DFT results

At the r2SCAN+U level, FeSeO4·H2O (C2/c) shows an EFG Vzz (Se) of -3.50 ×10²¹ V/m² and an electric field gradient asymmetry η at the selenium nucleus of 0.86.
At the r2SCAN level, tetragonal Sc4Ru3Si (P4/mmm) shows a shear modulus of 62.6 GPa, a modulus of elasticity in tension of 163 GPa, a Poisson's ratio of 0.30, a D_calc of 6.39 g cm⁻³, a hydrostatic bulk modulus of 137 GPa and a universal elastic anisotropy index of 0.03.
According to r2SCAN, tetragonal HgCd2F6 (P42/mnm) has a shortest Cd–F distance of 2.21 angstrom and a shortest Hg–F distance of 2.27 angstrom.
At the r2SCAN level, tetragonal AgZnVO4 (I-4) shows a shear modulus of 14.8 GPa, a modulus of elasticity in tension of 41.1 GPa, a Poisson's ratio of 0.39, a D_calc of 4.48 g cm⁻³, a hydrostatic bulk modulus of 63.4 GPa and a universal elastic anisotropy index of 0.30.